Simulation summary

DyFeC2 [Amm2] was studied in r2SCAN, where its largest spin moment within a sphere without 4f moments equals 1.77 μB.